Simulation summary

When the reaction O-Sn(tBu)(NMe2)2* + H2O → O-Sn(tBu)(NMe2)(OH)* + HNMe2 (co-reactant's ligand exchange; following O-H* + Sn(tBu)(NMe2)3 → O-Sn(tBu)(NMe2)2* + HNMe2; the grafted Sn is bonded to one O and one OH of the surface) on hydroxylated β-Ga2O3(010) with a terminal-OH coverage of 5.8 per nm² and a bridging-OH coverage of 5.8 per nm² (A = 1.37 nm² per surface cell) is calculated with transition-state theory on ωB97M-V//r2SCAN+rVV10 (remark: r2SCAN+rVV10 missed its lab check on barriers; a higher saddle may lie on the way; a lower path may exist; the barrier may be largely the molecule's release from another site), the log10 k_ads→TS (k in s⁻¹) at 300 °C is 4.1 and the log10 k_ads→TS (k in s⁻¹) at 400 °C is 5.5.
We ran HSE06 on r2SCAN geometries on an O atom (bonded to 1 In and 2 Ga; 3.88 Å from the defect) at an O vacancy holding one H (charge -1; as H on metal; the missing O was bonded to 2 In, 1 Ga and 1 Zn; nearest metals In at 1.7 Å, Zn at 2.2 Å, Ga at 2.3 Å, In at 3.1 Å and Ga at 3.4 Å) in non-crystalline In–Ga–Zn oxide with [In]:[Ga]:[Zn] = 2:3:1 (remark: such values missed their lab check; a learned potential made the glass; it may ionize in a larger cell; metals trap two of the electrons, and in HSE06 such forms are almost never as stable as charge +1) and found that its ¹⁷O quadrupole coupling constant (C_Q) is 4.87 MHz.
When a 6-atom Bi cluster on bare InP(110) (lowest form found, unreacted with the surface) is calculated with rev-vdW-DF2 (remark: the same calculation in r2SCAN+rVV10 missed its lab check; may include a change of the surface itself), the binding energy of one atom to the rest of the adsorbed cluster, relative to an isolated adatom (positive if bound) is 1.06 eV.
We ran r2SCAN+rVV10 on the band of the rock of CH3 bonded to Si (mixed with the antisymmetric Si-C stretch of CH3 bonded to Si; the 3rd highest in wavenumber of 3 such; one mode per cell) at the reacting site after the step SiMe3(NMe2) → SiMe3* + NMe2* on bare MgO(100) (1.4 nm² cell) (remark: the product may have lower forms) and found that its portion of the band attributable to the stated motion is 60 %.
When C on Ga's site with added H near the interface of Al2O3 on GaN(0001) (d = 5.9 Å into GaN, interface 1: Ga-polar GaN(0001)/Al2O3) is calculated with HSE06 hybrid DFT (remark: one site in one model; a metastable level; the passivant doesn't stay bonded at the defect; this method missed its lab check), the defect transition level (+2/+1) above E_V of GaN is 2.23 eV and the defect transition level (+1/0) above E_V of GaN is 2.15 eV.
We ran r2SCAN on r2SCAN+rVV10 geometries on a C atom (bonded to 3 H and C; one of 3 alike) of intact adsorbed GaEt3 on bare (10-10) face of AlN (adsorbed at an areal density of 1.08/nm²) (remark: at best metastable, as a reacted form is lower) and found that its Bader effective charge of carbon in the ground state is -0.01 e, its Bader charge on C in the core-hole state, including the charge of the hole is -1.07 e, its core-hole-induced increase in the adsorbate's Bader electron count (overestimates CT) is 0.15 and its full span of initial-state C 1s XPS shifts within the set of like atoms (highest − lowest) is 0.31 eV.
We ran r2SCAN-D4/SMD//B3LYP-D4 on HF attack with Si–N bond breaking at the SiF2-NH site of a SiF2NH(SiH2NH) ring cluster representing silicon nitride in aqueous medium (microsolvated by 3 extra waters, 1 mol/L etchant, associative route) (remark: this method missed its lab check) and found that its Gibbs free energy of association of the separated reactants into the reactant complex at 25 °C is 27.8 kJ mol⁻¹, its first transition-state free energy with respect to infinitely separated reactants (silicon–fluorine bond formation and hydrogen transfer, 25 °C) is 25.8 kJ mol⁻¹, its ΔG for forming the first intermediate, an adduct, from the separate reactants at 25 °C is 7.1 kJ mol⁻¹, its Gibbs free energy change from the separated reactants to the second intermediate, an adduct, at 25 °C is -76.6 kJ mol⁻¹ and its product-complex free energy at 25 °C, referenced to the free reactants is -141.1 kJ mol⁻¹.
We ran HSE06 on r2SCAN geometries on an H atom (neighbours Zn at 1.59 Å (which has 3 O), Zn at 1.88 Å (4 O); nearest O at 2.56 and 2.62 Å) at an O vacancy holding one H (charge 0; as H on metal; the missing O was bonded to 4 Zn; nearest metals Zn at 1.9 Å, Zn at 1.9 Å, Zn at 2.2 Å, Zn at 2.7 Å and Zn at 2.9 Å) in amorphous ternary oxide containing gallium and zinc in a mole ratio of 1 to 5 (remark: a learned potential made the glass; it may ionize in a larger cell; this form is never the stable one in HSE06) and found that its spin-up minus spin-down s-electron count in the atomic PAW sphere is 0.013 electrons.
When the reaction O-W(NtBu)2(NMe2)* + H2O + H2O → O-W(NtBu)2(OH)* + HNMe2 + H2O (co-reactant's ligand exchange; following O-H* + W(NtBu)2(NMe2)2 → O-W(NtBu)2(NMe2)* + HNMe2; the grafted W is bonded to one O of the surface) on α-cristobalite SiO2(101) with 4.9 single silanols per nm² (1.63 nm² cell) is calculated with RPBE//r2SCAN+rVV10 (remark: not checked against measurements), the joint adsorption energy of both molecules before reaction, negative if bound is -0.02 eV, the E_rxn (non-interacting reactants to non-interacting products) is -0.22 eV, the reaction energy ΔE at the best site sampled, with reactants and products at infinite separation is -0.35 eV, the reaction energy from isolated reactants to adsorbed products (before desorption) is -0.22 eV and the combined desorption energy of both gaseous products is 0.00 eV.
When F on O's site next to Y on Al's site in alpha-Al2O3 (R-3c) (charge +1, atom: Y with 8 O at 2.03 to 3.06 Å and 1 F at 2.39 Å, part of the defect) is calculated with r2SCAN meta-GGA, the ground-state partial charge on yttrium from Bader analysis is 2.18 e.
We ran PBE0-D3(BJ)/SMD//B3LYP-D4 on Si-Si bond cleavage by aqueous OH⁻ at SiH2-SiH2 in the SiH2(SiH2)4 ring cluster model of amorphous silicon (microsolvated by 3 extra waters, 1 mol/L etchant, associative route) (remark: this method missed its lab check; the change with temperature is unreliable) and found that its log10 of the per-bond transition state theory rate in s⁻¹ at 80 °C in 1 M etchant is 3.2.
We ran rev-vdW-DF2 on an ordered monolayer of the alcohol C8H18O (R-OH → RO* + H*, R = octyl, H* on a surface anion) on bare tetragonal SrTiO3(001), TiO2-ended (molecular coverage 4.95 nm⁻², 3 per periodic cell) (remark: this kind of calculation missed its lab check; such changes were mostly too negative) and found that its work function change upon coating (vacuum level shift, no band bending) is -0.86 eV.
We ran DFT (PBEsol) on randomly distributed P_Al substitutional defects in AlNi (Pm-3m, #221) (concentration 24% on the aluminum sublattice, 11.8 per 100 sites overall) (remark: many defects may have changed form on relaxing; not fully relaxed) and found that its density of states at the Fermi level is 0.33 states/(eV atom).
We ran RPBE//r2SCAN+rVV10 on the etch step *PH2 + *PH → *P + PH3(g) (PH3 forming from PH2 and a neighbouring PH; once the site has reacted with 3 HF) on bare (110)-oriented GaP substrate (simulation cell of 1.25 nm²) (remark: not checked against measurements; a better way to the gas may need less; the product's form varies between like surfaces) and found that its desorption energy of the gas-phase product is 0.69 eV.
When an I atom (bonded to 3 Cu of the surface; one of 3 alike) of reacted GaI3 (split into GaI (on Cu) and 2 × I (on Cu)) on bare (111)-oriented copper surface (adsorbed at an areal density of 1.14/nm²) is calculated with r2SCAN ΔSCF on r2SCAN+rVV10 geometries (remark: its lab check passed, but had no case like this; other products may be lower), the E_B(I 3d5/2) (E_F = 0, calibrated to one experimental line) is 619.37 eV.
We ran harmonic transition-state theory on rev-vdW-DF2 on the reaction NH3* + O* → NH2* + OH* on Ru(10-15) precovered with 8.9 O per nm² (1.35 nm² cell) (remark: this method missed its lab check on clean surfaces' barriers; the layer rearranges into a higher form than its reference, and a lower one may exist; the search may have missed a lower arrangement of the layer) and found that its log10 of the site-normalized forward rate constant in s⁻¹ at unit coverages, 200 °C is 0.7, its log10 of the site-normalized forward rate constant in s⁻¹ at unit coverages, 300 °C is 2.9 and its log10 of the site-normalized forward rate constant in s⁻¹ at unit coverages, 400 °C is 4.4.
When W on Ga's site in wurtzite GaN (P63mc) (charge +3) is calculated with r2SCAN + T-matrix (remark: not checked against measurements; the defect's scattering is probably a little low; a charged defect's resonance can depend on the cell's size), the lowest frequency of resonant phonon scattering, identified from phase shifts, sharp or broad is 3.8 THz.
When the reaction 1/2 H2(g) → H(surface) on H adsorbed on clean GaAs(110), coverage 3.0 nm⁻² (surface area of 1.35 nm² per cell) is calculated with r2SCAN+rVV10 (remark: this method missed its lab check on metals), the coverage-averaged reaction energy, 0 → this coverage is -0.12 eV and the mean ΔE_rxn from 1.5 nm⁻² up to this coverage is -0.16 eV.
When the aqueous cleavage of the Ge-Si bond of GeH2(SiH3)-SiH3 (a cluster model of SiGe) by water (no further explicit waters, etchant at 1 mol/L, direct path with no adduct) is calculated with PBE0-D3(BJ)/SMD//B3LYP-D4 (remark: this method missed its lab check; the change with temperature is unreliable; ωB97M-V's barriers for Ge and SiGe are far above those from measured etch rates), the log10 of the per-bond transition state theory rate in s⁻¹ at 80 °C in pure H2O is -18.9 and the log10 of the per-bond transition state theory rate in s⁻¹ at 160 °C in pure H2O is -13.7.
When an O atom (neighbours Ga at 1.82 Å (which has 4 O), Ga at 1.85 Å (4 O), In at 2.16 Å (6 O); 3.89 Å from the defect) at an O vacancy (charge +2; the missing O was bonded to 1 In and 2 Ga; nearest metals Ga at 2.1 Å, Ga at 2.2 Å, In at 2.9 Å, In at 3.3 Å and Ga at 3.4 Å) in amorphous In-Ga oxide (In:Ga = 1:2) is calculated with r2SCAN ΔSCF (remark: not checked against measurements; a learned potential made the glass; without the cell's charged background, about 0.2 eV higher per unit of positive charge), the O 1s chemical shift in binding energy, referenced to the average of all O sites in the defect-free film is 0.53 eV.
We ran LAK on r2SCAN geometries on an In atom (bonded to 6 O and 1 H; to 6 O without the defect; 2.43 Å from the defect) at an O vacancy holding one H (charge -1; as H on metal; the missing O was bonded to 2 In and 1 Ga; nearest metals In at 1.6 Å, Ga at 1.8 Å, In at 2.2 Å, In at 3.5 Å and In at 3.5 Å) in amorphous ternary oxide containing indium and gallium in a mole ratio of 2 to 1 (remark: such values missed their lab check, which had only other elements; a learned potential made the glass; it may ionize in a larger cell; metals trap two of the electrons, and in HSE06 such forms are almost never as stable as charge +1; the sign means little, as η is near 1) and found that its C_Q (e²qQ/h) of ¹¹⁵In is -242 MHz.
We ran ωB97M-V/SMD//B3LYP-D4 on the aqueous cleavage of the Al-N bond of Al(OH)2(H2O)-NHAl(OH)2(H2O) (a cluster model of AlN) by HF2⁻ with NH4⁺ (3 further explicit waters, etchant at 1 mol/L, its parts already together, a path on which the metal first binds the new group) (remark: this method missed its lab check; the metal has fewer neighbors than in many solids, so may react far more easily than its film; the metal may hold too few waters; ωB97M-V's barriers on metals are below measured ones; forms with a further bridge, which can be much lower, were left out) and found that its log10 of the Eyring rate constant per bond (s⁻¹) at 25 °C and 1 M preassociated etchant is 5.1.
We ran rev-vdW-DF2 on the dissociation of adsorbed MoF5 into adsorbed MoF4 and F on F-precovered Mo(110) (10.7 F atoms per nm²) (in-plane cell area 1.12 nm²) (remark: this method missed its lab check on clean surfaces' barriers; the layer has a lower arrangement that the search missed; the layer rearranges into a higher form than its reference, and a lower one may exist) and found that its saddle-point energy with respect to the gaseous reactant is -2.41 eV and its ΔΔE_TS (covered − clean, each vs. gas phase) is 1.50 eV.
We ran LAK on r2SCAN geometries on an O atom (neighbours Zn at 1.93 Å (which has 3 O), Zn at 2.05 Å (5 O), Ga at 2.06 Å (5 O), In at 2.19 Å (5 O); 2.49 Å from the defect) at an O vacancy holding one H (charge +1; as H on metal; the missing O was bonded to 1 In, 1 Ga and 1 Zn; nearest metals Ga at 1.7 Å, Zn at 1.8 Å, In at 2.3 Å, Zn at 3.4 Å and In at 3.5 Å) in non-crystalline In–Ga–Zn oxide with [In]:[Ga]:[Zn] = 5:1:3 (remark: such values missed their lab check; a learned potential made the glass) and found that its ¹⁷O quadrupole coupling constant (C_Q) is 2.34 MHz and its quadrupole asymmetry parameter η is 0.48.
When inward diffusion of O at the Al-terminated RuAl(100) surface (the most weakly bound atom of an adsorbed layer of 5.6 O atoms/nm² (4 per cell), with the others left on the surface, from its most stable site up to 2.15 Å deep to that 2.15 to 4.3 Å deep) is calculated with r2SCAN+rVV10 on rescaled rev-vdW-DF2 geometries (remark: not checked against measurements; metastable, as a structure with another adatom moved lies lower; a lower minimum on the outer side makes the barrier from there higher; the saddle leads to a state with another adatom moved; not the effective barrier, as the route passes a lower minimum that would trap the atom), the E_TS − E_IS without zero-point energy is 1.23 eV.
We ran r2SCAN+rVV10 on Pca2₁ ZrO2 with 6.25% Nd on cation sites, compensated by vacancies on 1.56% of O sites (Zr30Nd2O63 SQS (one configuration), (001) film strained biaxially by -2%, collective polarization reversal, o-t-o path) (remark: this method missed its lab check; real films switch at far lower fields) and found that its intrinsic coercive field from the maximum slope of the switching path, forward is 8.4 MV/cm and its intrinsic coercive field from the maximum slope of the switching path, backward is 3.8 MV/cm.
We ran HSE06 hybrid DFT on vanadium substituting for arsenic in As2Se3 (C2/m, #12) (Wyckoff position 4i, 6-fold coordinated by Se at 2.68 Å on average, Δμ_i = 0 for all elements (elemental references)) (remark: a hybrid suits this metal reservoir poorly; not checked against measurements) and found that its E_form (E_F at midgap) is -3.02 eV, its lowest-formation-energy charge state at midgap is 0.00 e, its defect formation energy ΔH_D,q (q = 0, E_F = E_V) is -3.02 eV and its defect formation energy ΔH_D,q (q = -1, E_F = E_V) is -2.27 eV.
When Hf on Ge's site in α-quartz GeO2 (P3121) (charge +1, spin 1/2, about C1 symmetry, nucleus: Ge with 4 O at 1.72 to 1.74 Å, 4.33 Å from the atom with the most spin) is calculated with HSE06 hybrid DFT, the local spin population from Voronoi analysis is -0.001 electrons, the integrated p spin density inside the atomic PAW sphere is -0.001 electrons and the N_d↑ − N_d↓ in the atom's PAW sphere is 0.001 electrons.
We ran HSE06 on r2SCAN geometries on an H atom (neighbours Ga at 1.60 Å (which has 3 O); nearest O at 2.49 and 2.57 Å) at an O vacancy holding one H (charge +1; as H on metal; the missing O was bonded to 2 Ga and 2 Zn; nearest metals Ga at 1.7 Å, Ga at 2.2 Å, Zn at 2.5 Å, Zn at 2.5 Å and Zn at 2.9 Å) in amorphous Ga-Zn oxide (Ga:Zn = 2:1) (remark: such values missed their lab check, which had only other elements; a learned potential made the glass) and found that its NQCC C_Q for ²H is 0.064 MHz and its quadrupole asymmetry parameter η is 0.13.
We ran r2SCAN+rVV10 on rock salt GaN with Ca on 4.17% of the cation sites and Sn on 4.17% of the cation sites (stress-free, one quasi-random Ga44Ca2Sn2N48 cell) (remark: this method missed its lab check) and found that its relative energy (wurtzite phase = 0) is 781.3 meV per formula unit.
We ran r2SCAN+rVV10 on a polar o-phase (Pca21) Hf0.5Zr0.5O2 (001) layer between two grounded Si-terminated CoSi2 (001) contacts (8 cation planes thick, ordered alloy, fluorite-type CoSi2 strained to fit the film, abrupt single-domain model, polarization counted from cubic fluorite, with 1/2 O removed for each outermost cation at its top interface, polarized toward the top interface, at the interface that the polarization points away from) (remark: not checked against measurements; the electrode is strained by up to 5.1%) and found that its surface density of contacts between the film's Hf and the electrode's Si is 11.4 per nm², its d_min(Hf_film–Si_electrode) is 3.20 Å and its mean separation of film Hf and electrode Si atoms in contact across the interface is 3.32 Å.
When a calcium–fluorine defect pair (Ca_Zr–F_O) in monoclinic ZrO2 (charge 0, spin 1/2, on the O site with 3 Zr at a mean 2.09 Å, about C1 symmetry, nucleus: F with 2 Zr at 2.11 to 2.25 Å and 1 Ca at 2.23 Å, part of the defect, 2.95 Å from the atom with the most spin) is calculated with PBEsol on HSE06 geometries (remark: this charge is never the stable one; in a test radical the isotropic part was over 25% off the all-electron value), the ¹⁹F isotropic hyperfine interaction A_iso is -0.66 MHz and the axial component b of the fluorine-19 hyperfine interaction (A∥ = a_iso + 2b) is 3.25 MHz.